DFT results

When Na3TaF8 (#15) is calculated with r2SCAN, the electron band mass is 16.00 m_e.
When NiSiSe (#29) is calculated with r2SCAN, the electron band mass is 0.81 m_e.
We ran r2SCAN+U on Sr2TaWO6 (#225) and found that its electron band mass is 0.62 m_e.
When Tl2SmTbS4 (P2/m) is calculated with r2SCAN+rVV10, the electron band mass is 1.00 m_e.
We ran r2SCAN on Zn4OS3 (#215) and found that its electron band mass is 0.21 m_e.
We ran r2SCAN on K2PbNpO6 (#225) and found that its electron band mass is 1.70 m_e.
When SrHgBe2F8 (#12) is calculated with r2SCAN, the electron band mass is 1.10 m_e.
When RbAlBr4 (#62) is calculated with r2SCAN+rVV10, the electron band mass is 0.38 m_e.
We ran r2SCAN+rVV10 on SrGe2S5 (#227) and found that its electron band mass is 1.10 m_e.
When Rb2ZrIBr5 (#107) is calculated with r2SCAN+rVV10, the electron band mass is 1.70 m_e.
We ran r2SCAN+rVV10 on KTlZnBr4 (#11) and found that its electron band mass is 0.90 m_e.
When Ba3NpO6 (#12) is calculated with r2SCAN, the electron band mass is 24.00 m_e.
We ran r2SCAN+rVV10 on LiAgThSe3 (Cmcm) and found that its electron band mass is 1.20 m_e.
When KAgS2O7 (#2) is calculated with r2SCAN, the electron band mass is 0.65 m_e.
We ran r2SCAN+rVV10 on LiAu2F8 (#12) and found that its electron band mass is 4.10 m_e.
When ZnInSnCl5 (#15) is calculated with r2SCAN+rVV10, the electron band mass is 1.60 m_e.